Computed values

cubic SrTiO3, biaxial ε∥ = -3%, (111) plane / LDA / strain-induced change in total energy: 27.46 meV per atom / average in-plane stress (σxx + σyy)/2 (tensile > 0): -13.03 GPa
YSc2In2N5 (Immm), +2% biaxial strain in the (100) plane / MACE-MPA-0 (machine-learned potential) / strain-induced change in total energy: 11.24 meV per atom / average in-plane stress (σxx + σyy)/2 (tensile > 0): 6.867 GPa
SiGe3 (P-4m2), +1.2% biaxial strain in the (001) plane / LDA / strain-induced change in total energy: 2.829 meV per atom / average in-plane stress (σxx + σyy)/2 (tensile > 0): 1.750 GPa
beta-quartz SiO2, +1.5% strain along [1-100], no Poisson relaxation / r2SCAN / strain-induced change in total energy: 1.799 meV per atom / uniaxial stress σ (positive in tension): 3.184 GPa
Sn3Ge3N8 (R3), -0.8% biaxial strain in the (0001) plane / PBEsol / strain-induced change in total energy: 1.464 meV per atom / average in-plane stress (σxx + σyy)/2 (tensile > 0): -2.019 GPa
hexagonal Mo1 N2 Nb1 (P-6m2, no. 187), +1.6% strain applied along the [0001] axis / PET-OMat-S (machine-learned potential) / strain-induced change in total energy: 3.134 meV per atom / uniaxial stress σ (positive in tension): 5.930 GPa
monoclinic Ge1 N4 Si1 Sn1 (Pm, no. 6), biaxial ε∥ = -1.2%, (100) plane / PBEsol / strain-induced change in total energy: 3.147 meV per atom / average in-plane stress (σxx + σyy)/2 (tensile > 0): -3.159 GPa
tetragonal Al5 As2 Sb3 (I-4m2, no. 119), biaxial ε∥ = +1%, (001) plane / SevenNet-l3i5 (machine-learned potential) / strain-induced change in total energy: 1.141 meV per atom / average in-plane stress (σxx + σyy)/2 (tensile > 0): 0.648 GPa
Pb3S2Se (I4/mmm), +1% biaxial strain in the (001) plane, other dimensions held / PBEsol / strain-induced change in total energy: 2.433 meV per atom / average in-plane stress (σxx + σyy)/2 (tensile > 0): 1.484 GPa
B20 CoSi (P2_13, no. 198), -2% strain applied along the [001] axis / PBEsol / strain-induced change in total energy: 4.600 meV per atom / uniaxial stress σ (positive in tension): -6.888 GPa
ceria (CeO2) (Fm-3m), -2% uniaxial strain along [110] / PBE+D3(BJ) / strain-induced change in total energy: 2.878 meV per atom / uniaxial stress σ (positive in tension): -3.506 GPa
Sc4InN5 (R-3m), +1.6% biaxial strain in the (0001) plane, other dimensions held / BLYP / strain-induced change in total energy: 8.100 meV per atom / average in-plane stress (σxx + σyy)/2 (tensile > 0): 6.795 GPa
hexagonal S6 Sn1 Ta3 (P6_3/mcm, no. 193), (11-20) biaxial strain, ε∥ = -2.4%, ε⊥ = 0 / MACE-MPA-0 (machine-learned potential) / strain-induced change in total energy: 12.28 meV per atom / average in-plane stress (σxx + σyy)/2 (tensile > 0): -3.953 GPa
Fe7Co (Immm), +1% biaxial strain in the (001) plane / MEAM (force field) / strain-induced change in total energy: 2.570 meV per atom / average in-plane stress (σxx + σyy)/2 (tensile > 0): 3.451 GPa
Ge1 O4 Sn1, ultrathin sheet, uniaxially strained by -1.6% along a shortest lattice vector / rigid-ion Morse (force field) / strain-induced change in total energy: 3.291 meV per atom / σ2D (uniaxial, tensile positive): -2.420 N/m
PdPt2Te3 (Cmc21), -2% biaxial strain in the (001) plane / PET-OMat-S (machine-learned potential) / strain-induced change in total energy: 7.337 meV per atom / average in-plane stress (σxx + σyy)/2 (tensile > 0): -2.570 GPa
monoclinic Cl5 K4 Na1 (C2/m, no. 12), biaxial ε∥ = -1%, (001) plane / SevenNet-l3i5+D3(BJ) (machine-learned potential) / strain-induced change in total energy: 0.684 meV per atom / average in-plane stress (σxx + σyy)/2 (tensile > 0): -0.388 GPa
trigonal Al1 Ga1 N1 P1 (P3m1, no. 156), biaxial ε∥ = -1%, (10-10) plane / PBEsol / strain-induced change in total energy: 2.107 meV per atom / average in-plane stress (σxx + σyy)/2 (tensile > 0): -1.985 GPa
orthorhombic Ir1 Ru3 (Imm2, no. 44), biaxial ε∥ = -0.8%, (100) plane / CHGNet 0.3.0 (machine-learned potential) / strain-induced change in total energy: 1.632 meV per atom / average in-plane stress (σxx + σyy)/2 (tensile > 0): -2.376 GPa
elpasolite Cs2LiLaCl6 (Fm-3m, no. 225), strained +1.5% in shear between [001] and [110] / vdW-DF-cx / strain-induced change in total energy: 0.240 meV per atom / shear stress: 0.169 GPa
AgCu (P4/mmm), +3% uniaxial strain along [001] / EAM (force field) / strain-induced change in total energy: 3.285 meV per atom / uniaxial stress σ (positive in tension): 2.432 GPa
trigonal S1 Se1 Zn2 (P3m1, no. 156), +2% strain applied along the [11-20] axis / r²SCAN+D3(BJ)-ATM / strain-induced change in total energy: 2.215 meV per atom / uniaxial stress σ (positive in tension): 1.687 GPa
monoclinic Al1 Ga5 N6 (Cm, no. 8), biaxial ε∥ = +3%, (100) plane / PET-MAD-S 1.6 (machine-learned potential) / strain-induced change in total energy: 23.89 meV per atom / average in-plane stress (σxx + σyy)/2 (tensile > 0): 11.03 GPa
monoclinic O5 Ta1 V1 (P2_1/m, no. 11), strained +1.12% in shear between [010] and [001] / SevenNet-l3i5 (machine-learned potential) / strain-induced change in total energy: 0.118 meV per atom / shear stress: 0.255 GPa
rock-salt PbSe, biaxial ε∥ = +1%, (111) plane / GFN1-xTB (tight binding) / strain-induced change in total energy: 1.413 meV per atom / average in-plane stress (σxx + σyy)/2 (tensile > 0): 0.880 GPa
tetragonal Al1 Ga1 N2 (P4/mmm, no. 123), biaxial ε∥ = +0.8%, (001) plane / LDA / strain-induced change in total energy: 1.540 meV per atom / average in-plane stress (σxx + σyy)/2 (tensile > 0): 3.490 GPa
Mn2FeNi9 (Cmmm), -1% biaxial strain in the (001) plane / MEAM (force field) / strain-induced change in total energy: 1.574 meV per atom / average in-plane stress (σxx + σyy)/2 (tensile > 0): -2.264 GPa
Li3Cu3PAs (P3m1), +2% uniaxial strain along [1-100] / PET-OMat-S (machine-learned potential) / strain-induced change in total energy: 0.002 meV per atom / uniaxial stress σ (positive in tension): 0.300 GPa
hexagonal Te1 Zn1 (P6_3mc, no. 186), biaxial ε∥ = +1%, (0001) plane / LDA / strain-induced change in total energy: 1.729 meV per atom / average in-plane stress (σxx + σyy)/2 (tensile > 0): 0.978 GPa
TiTaCo6 (P4/mmm), -3% uniaxial strain along [100] / EAM (force field) / strain-induced change in total energy: 3.547 meV per atom / uniaxial stress σ (positive in tension): -2.895 GPa
Fe3CoPt3Ni5 (Pmm2), +3% biaxial strain in the (001) plane / EAM (force field) / strain-induced change in total energy: 5.783 meV per atom / average in-plane stress (σxx + σyy)/2 (tensile > 0): 2.083 GPa
monoclinic Ge2 Se1 Sn2 Te3 (Cm, no. 8), +1.5% strain along [001], no Poisson relaxation / PBE / strain-induced change in total energy: 0.699 meV per atom / uniaxial stress σ (positive in tension): 0.553 GPa